Simulation summary

ωB97M-V//ωB97X-D3(BJ) gives gaseous ReCl5⁺ (cation of: rhenium pentachloride) a multiplicity of the electronic ground state of 2. rev-vdW-DF2 gives the band of the symmetric N-H stretch of NH2 bonded to two Hf (4 modes per cell) on aminated monoclinic HfO2(001), with 3.8 bridging NH2 and 3.8 bridging OH per nm² (1.1 nm² cell) a bond length averaged over the stretching bonds of 1.023 Å.